Calculated properties

[r²SCAN] ordered Rb1.5K0.5NaBi (P3m1), substitutional tin impurity at the bismuth site (site 1 of 2), substitution level 1/8: net spin magnetic moment per cell = 1.03 Bohr magnetons, maximum local spin moment = 0.401 Bohr magnetons
[r²SCAN+D4] Ba3SiO5 (I4/mcm), substitutional gold impurity at the silicon site, substitution level 1/4: net spin magnetic moment per cell = 1 Bohr magnetons, maximum local spin moment = 0.247 Bohr magnetons
[PBEsol] PdCo2Sc3 (P4/mmm), substitutional zinc impurity at the cobalt site, substitution level 1/8 (remark: doubtful): net spin magnetic moment per cell = 2.248 Bohr magnetons
[PBEsol] Y2C3N6 (C2/m), substitutional ruthenium impurity at the yttrium site, substitution level 1/6: net spin magnetic moment per cell = 1 Bohr magnetons, maximum local spin moment = 0.595 Bohr magnetons
[r²SCAN+rVV10] tetragonal SrHfO3 (I4/mcm), Ta substituting for Hf, 12.5% Ta (remark: doubtful: the moment doesn't fit the electron count, so bands are partly filled on this k-mesh): net spin magnetic moment per cell = 0.556 Bohr magnetons, maximum local spin moment = 0.262 Bohr magnetons
[vdW-DF-cx] ordered HfS0.2Se1.8 (P3m1), neutral copper interstitial defect, cell size N_atoms = 60 (remark: doubtful): net spin magnetic moment per cell = 0.017 Bohr magnetons, maximum local spin moment = 0.003 Bohr magnetons
[HSE12s] CuAu-I-type MnPt, substitutional tin impurity at the platinum site, substitution level 1/16: net spin magnetic moment per cell = 0.000 Bohr magnetons
[PBEsol] WZnMg2O6 (R3), substitutional gallium impurity at the magnesium site (site 2 of 2), substitution level 1/8 (remark: doubtful: the cell isn't fully relaxed): net spin magnetic moment per cell = 0.098 Bohr magnetons, maximum local spin moment = 0.014 Bohr magnetons
[PBEsol] Cu2CaO3 (Pmmn), substitutional chromium impurity at the calcium site, substitution level 1/8 (remark: doubtful): net spin magnetic moment per cell = 2.785 Bohr magnetons
[WC] In5GaP5As (Pmm2), neutral P vacancy (site 4 of 5), 24-atom cell (remark: doubtful: the moment doesn't fit the electron count, so bands are partly filled on this k-mesh): net spin magnetic moment per cell = 0.679 Bohr magnetons, maximum local spin moment = 0.128 Bohr magnetons
[r²SCAN+rVV10] zinc-blende BAs, substitutional platinum impurity at the boron site, substitution level 1/27 (remark: doubtful): net spin magnetic moment per cell = 0.184 Bohr magnetons, maximum local spin moment = 0.033 Bohr magnetons
[PBEsol+D3] Ba3CaGe2O8 (P-3m1), H substituting for O (2-fold site), 1 in 16: net spin magnetic moment per cell = 1 Bohr magnetons, maximum local spin moment = 0.325 Bohr magnetons
[PBEsol] M'-TaYO4 (P2/c), substitutional calcium impurity at the tantalum site, substitution level 1/4: net spin magnetic moment per cell = 3 Bohr magnetons, maximum local spin moment = 0.637 Bohr magnetons
[MS1] HP-Bi2O3 (P31c), substitutional palladium impurity at the bismuth site (5-fold site), Pd doping level: 6.25%: net spin magnetic moment per cell = 1.002 Bohr magnetons, maximum local spin moment = 0.527 Bohr magnetons
[r²SCAN] VY3O6 (R-3), substitutional chlorine impurity at the oxygen site (site 2 of 2), substitution level 1/24: net spin magnetic moment per cell = 9 Bohr magnetons, maximum local spin moment = 2.175 Bohr magnetons
[r²SCAN+rVV10] WMn2Ba3O9 (P-3m1), neutral vacant oxygen site (next to 1 Mn and 1 W), cell size N_atoms = 30 (remark: doubtful: the moment doesn't fit the electron count, so bands are partly filled on this k-mesh): net spin magnetic moment per cell = 16.24 Bohr magnetons, maximum local spin moment = 3.724 Bohr magnetons
[TASK] CaGe2O5 (P-1), C substituting for O (site 4 of 5), 10% C: net spin magnetic moment per cell = 2 Bohr magnetons, maximum local spin moment = 0.907 Bohr magnetons
[PBEsol] KAg3CdC6N6 (P312), neutral N vacancy, 34-atom cell: net spin magnetic moment per cell = 1 Bohr magnetons, maximum local spin moment = 0.570 Bohr magnetons
[vdW-DF2] monoclinic As2Te3, substitutional iron impurity at the tellurium site (site 3 of 3), substitution level 1/18: net spin magnetic moment per cell = 2.001 Bohr magnetons, maximum local spin moment = 2.109 Bohr magnetons
[N12] HfCrCN (Cm), substitutional manganese impurity at the chromium site, substitution level 1/8 (remark: doubtful): net spin magnetic moment per cell = 0.414 Bohr magnetons, maximum local spin moment = 2.130 Bohr magnetons
[LDA] ScZnRhO4 (Imma), Ru substituting for Rh, 1 in 4: net spin magnetic moment per cell = 1 Bohr magnetons, maximum local spin moment = 0.664 Bohr magnetons
[r²SCAN+rVV10] RuGaF6 (R-3), neutral Cu interstitial, 32-atom cell: net spin magnetic moment per cell = 3 Bohr magnetons, maximum local spin moment = 0.536 Bohr magnetons
[r²SCAN+D4] Bi2STeI2, neutral vacant bismuth site (next to 3 I, 2 S and 1 Te) in a sheet, cell size N_atoms = 36: net spin magnetic moment per cell = 1 Bohr magnetons, maximum local spin moment = 0.336 Bohr magnetons
[HLE17] Bi2InS4Cl (C2/m), Si substituting for Bi, 1 in 6: net spin magnetic moment per cell = 0.998 Bohr magnetons, maximum local spin moment = 0.333 Bohr magnetons